Simulation summary

HSEsol predicts that S at the O position in Sc3PdO (scandium palladium oxide) (Cmcm, No. 63) (1/6 substitution) has a density of states N(E) averaged over approximately EF ± 0.4 eV of 0.583 states/eV per atom.
r²SCAN+SOC gives Cd at the Bi position in Hf-V-Bi compound Hf6VBi2 (P31m, No. 157) (1/6 substitution) a density of states N(E) averaged over approximately EF ± 0.4 eV of 0.744 states/eV per atom.
HISS predicts that Ge at the C position in MAX-phase niobium gallium carbide (1/8 substitution) has a density of states N(E) averaged over approximately EF ± 0.4 eV of 0.347 states/eV per atom.
DFT (r2SCAN) predicts that a neutral C interstitial in Mg3AgCu2 (P4/mmm) (24-atom cell) has a density of states N(E) averaged over approximately EF ± 0.4 eV of 0.281 states/eV per atom.
vdW-DF-C09 gives NaBaNb2O6 (sodium barium niobium oxide) (P4/mmm, No. 123) a density of states N(E) averaged over approximately EF ± 0.4 eV of 0.173 states/eV per atom.
hybrid DFT (HSE06) predicts that a neutral Ni vacancy (site 1 of 3) in MoNi7 (P-6m2) (24-atom cell) has a density of states N(E) averaged over approximately EF ± 0.4 eV of 0.632 states/eV per atom.
DFT (LDA) predicts that a neutral interstitial F atom in Cs-Tl-Bi compound Cs4TlBi3 (Pmm2, No. 25) (32-atom simulation cell) has a density of states N(E) averaged over approximately EF ± 0.4 eV of 0.419 states/eV per atom.
HISS predicts that Pd3Se4 (palladium selenide) (C2/m, No. 12) has a density of states N(E) averaged over approximately EF ± 0.4 eV of 0.324 states/eV per atom.
DFT-PBEsol gives Al at the Ga position in Sr-In-Ga compound SrIn6Ga2 (P4/mmm, No. 123) (1/8 substitution) a density of states N(E) averaged over approximately EF ± 0.4 eV of 0.433 states/eV per atom.
DFT (r2SCAN) gives Bi at the As position (site 1 of 2) in Ca8As5Se (I-4, No. 82) (1/10 substitution) a density of states N(E) averaged over approximately EF ± 0.4 eV of 0.411 states/eV per atom.
DFT (r2SCAN) gives Ge substituting for Fe in L12 Ni3Fe (Pm-3m) (1 in 8) a density of states N(E) averaged over approximately EF ± 0.4 eV of 0.605 states/eV per atom, a DOS spin polarization near EF of -52.86 %, a total spin moment per cell of 38.08 Bohr magnetons and a maximum local spin moment of 3.217 Bohr magnetons.
optB88-vdW gives MgIrZn2 (I-4m2) a density of states N(E) averaged over approximately EF ± 0.4 eV of 0.354 states/eV per atom.
BEEF-vdW predicts that Bi at the Sb position in YbCuSb (ytterbium copper antimonide) (Cmc2_1, No. 36) (1/8 substitution) has a density of states N(E) averaged over approximately EF ± 0.4 eV of 0.084 states/eV per atom.
r²SCAN+SOC gives a neutral N interstitial in Sc3Pt2Ag3 (P31m) (24-atom cell) a density of states N(E) averaged over approximately EF ± 0.4 eV of 0.483 states/eV per atom.
hybrid DFT (HSE06) predicts that Rh at the Ir position in La-Ir-Co-Al compound LaIr2CoAl4 (R-3m, No. 166) (1/8 substitution) has a density of states N(E) averaged over approximately EF ± 0.4 eV of 0.302 states/eV per atom.
HSE12s gives W at the Nb position in NbRu3Si2 (niobium ruthenium silicide) (P4/mmm, No. 123) (1/4 substitution) a density of states N(E) averaged over approximately EF ± 0.4 eV of 0.366 states/eV per atom.
DFT-PBEsol predicts that Ti2Ta3Ge3 (titanium tantalum germanide) (P6_3/mcm, No. 193) (remark: doubtful: a reported test of magnetic order or of stability may not show what is said of it) has a density of states N(E) averaged over approximately EF ± 0.4 eV of 0.792 states/eV per atom.
DFT (r2SCAN) gives a substitutional Nb impurity (11-fold site) in omega-phase titanium (1/48 substitution) a density of states N(E) averaged over approximately EF ± 0.4 eV of 1.052 states/eV per atom.
DFT-PBEsol gives Ni at the Li position in CsCl-type PbLi (25% Ni-doped) a density of states N(E) averaged over approximately EF ± 0.4 eV of 0.424 states/eV per atom.
r²SCAN+SOC predicts that Nb at the Ta position (11-fold site) in Ta5Cu4Ge4 (tantalum copper germanide) (P-1, No. 2) (1/10 substitution) has a density of states N(E) averaged over approximately EF ± 0.4 eV of 0.279 states/eV per atom.
optPBE-vdW predicts that As substituting for Ge in Co3Ga2Ge (Cmmm) (1 in 4) has a density of states N(E) averaged over approximately EF ± 0.4 eV of 0.567 states/eV per atom, a DOS spin polarization near EF of 10.47 %, a total spin moment per cell of 6.561 Bohr magnetons and a maximum local spin moment of 0.594 Bohr magnetons.
DFT (r2SCAN) gives IrPdGe2 (Pmn21) a density of states N(E) averaged over approximately EF ± 0.4 eV of 0.213 states/eV per atom.
HSEsol gives Ag substituting for Mg in half-Heusler MgNiSb (F-43m) (1 in 8) a density of states N(E) averaged over approximately EF ± 0.4 eV of 0.362 states/eV per atom.
hybrid DFT (HSE06) gives a neutral Rh antisite on the Ge site (site 4 of 4) in Rh3IrGe4 (rhodium iridium germanide) (Pm, No. 6) (32-atom simulation cell) a density of states N(E) averaged over approximately EF ± 0.4 eV of 0.345 states/eV per atom.
hybrid DFT (HSE06) gives Si at the In position in Ir-In-Al compound Ir3InAl2 (P4/mmm, No. 123) (1/4 substitution) (remark: doubtful) a density of states N(E) averaged over approximately EF ± 0.4 eV of 0.177 states/eV per atom.
r²SCAN+D3(BJ)-ATM gives L12 CuAu3 a density of states N(E) averaged over approximately EF ± 0.4 eV of 0.260 states/eV per atom.
hybrid DFT (HSE06) gives the Sc-Rh-Ni compound Sc4RhNi2 (R-3m, No. 166) a density of states N(E) averaged over approximately EF ± 0.4 eV of 0.435 states/eV per atom.
AM05 predicts that Ag substituting for Cu in Cu3Ge (P63/mmc) (1 in 18) has a density of states N(E) averaged over approximately EF ± 0.4 eV of 0.266 states/eV per atom.
r²SCAN+rVV10+SOC gives Ga substituting for B in CaPdNi3B (P6/mmm) (1 in 6) a density of states N(E) averaged over approximately EF ± 0.4 eV of 0.563 states/eV per atom.
DFT-PBEsol predicts that A15 GaNb3 has a density of states N(E) averaged over approximately EF ± 0.4 eV of 1.246 states/eV per atom.
optB86b-vdW gives cubic perovskite NbBaO3 (Pm-3m, No. 221) (remark: doubtful) a density of states N(E) averaged over approximately EF ± 0.4 eV of 0.292 states/eV per atom.
DFT (r2SCAN) predicts that Ga at the Ru position in Nb-Ru-Al compound NbRu2Al (Fm-3m, No. 225) (1/16 substitution) has a density of states N(E) averaged over approximately EF ± 0.4 eV of 0.385 states/eV per atom.